DFT results

At the DFT-LDA level, an atomically thin sheet of InGaSe2 (bilayer, 0° twist, Se at the hollow site) (remark: doubtful) shows an ionization potential (IP) of 5.9 eV.
At the r2SCAN+D3(BJ) level, an atomically thin sheet of TlGaSeTe (remark: doubtful) shows an ionization potential (IP) of 4.8 eV.
According to PBE+D3(BJ), an atomically thin sheet of Bi2Se3 (bilayer, 0° twist, Se over deeper-lying Se) has an ionization potential (IP) of 5.5 eV.
According to PBE+D3, an atomically thin sheet of Bi2SeTe2 has an ionization potential (IP) of 5.4 eV.
At the HSE06@PBE level, an atomically thin sheet of WSeTe (bilayer, 0° twist, Te at the hollow site) (remark: doubtful) shows an ionization potential (IP) of 5.4 eV.
According to HSEsol, an atomically thin sheet of BiAsSe2Te (remark: doubtful) has an ionization potential (IP) of 6.2 eV.
According to rev-vdW-DF2, an atomically thin sheet of CdCl2 has an ionization potential (IP) of 8.1 eV.
According to PBE+D3(BJ), a sheet of InGaSeTe (two layers, turned 180°, Te over a hollow) (remark: doubtful) has an ionization potential (IP) of 5.6 eV.
At the optB88-vdW level, an atomically thin sheet of ZrSSe (double layer, interlayer rotation 180°, S at the Zr top site) (remark: doubtful) shows an ionization potential (IP) of 6.0 eV.
According to rev-vdW-DF2, an atomically thin sheet of MoTe2 (2L, parallel orientation, Te eclipsing Te) has an ionization potential (IP) of 5.1 eV.
At the HSE06 hybrid DFT level, an atomically thin sheet of BiSbTe3 (remark: doubtful) shows an ionization potential (IP) of 5.4 eV.
According to DFT (PBE), an atomically thin sheet of CdI2 (180°-twisted bilayer with I directly above non-interfacial I) has an ionization potential (IP) of 6.2 eV.